Calculated properties

Compound & Space group & System & Functional & Remark & Result \\
\hline
Ag$_2$ScZn & P4mm, no. 99 & (110) surface plane, 4.7 Å film & PET-OMAD-S (machine-learned potential) & - & surface energy 1.07 J/m² \\
NiPdRhZr & Pmmm, no. 47 & gold replacing rhodium, 1 in 8 & DFT-PBEsol & - & density of states within about 0.4 eV of the Fermi level 0.749 states/eV per atom; largest spin moment on one atom 0.000 μB \\
CMo$_4$P & I422, no. 97 & - & DFT-HSE06 & - & density of states within about 0.4 eV of the Fermi level 0.500 states/eV per atom; energy of mixing from Mo2P and Mo2C in the I4/mcm structure 128.3 meV/atom \\
In$_2$Pt$_9$Zn & P4/mmm, no. 123 & cadmium replacing indium, 1 in 4 & PET-OMAD-S (machine-learned potential) & - & substitution energy 0.77 eV \\
Cu$_7$Rh$_3$ & C2/m, no. 12 & (110) surface plane, 14.1 Å film & BEEF-vdW & doubtful: it includes the strain energy of another functional's geometry & surface energy 1.71 J/m² \\
BaMg2P2 & I4/mmm & Se substituting for P, 1 in 18 & DFT-r2SCAN & doubtful & substitution energy -0.53 eV \\
chalcopyrite AlCuTe$_2$ & - & chromium replacing copper, 1 in 8 & DFT-HSE06 & doubtful: it includes the strain energy of another functional's geometry & substitution energy 0.33 eV \\
AgCsO & I4/mmm, no. 139 & neutral copper interstitial defect, 36-atom cell & DFT-r2SCAN & - & net spin moment of the cell 1 μB; largest spin moment on one atom 0.187 μB \\
GaYZn$_2$ & P6$_3$/mmc, no. 194 & - & PET-OMat-S (machine-learned potential) & - & shear modulus (Hill average) 25.29 GPa; Young's modulus (Hill average) 67.42 GPa; elastic constant C11 95.39 GPa; elastic constant C12 55.62 GPa; elastic constant C13 54.64 GPa; elastic constant C33 86.07 GPa \\
Al$_4$Co$_5$Cr & P4/mmm, no. 123 & (110) surface plane, 6.0 Å film & DFT-PBEsol & - & surface energy 2.43 J/m² \\
AgRh$_2$Sr$_6$ & P-31m, no. 162 & palladium replacing rhodium, 16.7% Pd & SOGGA & - & density of states within about 0.4 eV of the Fermi level 0.589 states/eV per atom \\
C$_3$Mg$_2$ & Pnnm, no. 58 & yttrium replacing magnesium, 1 in 16 & DFT-r2SCAN & - & substitution energy 0.06 eV \\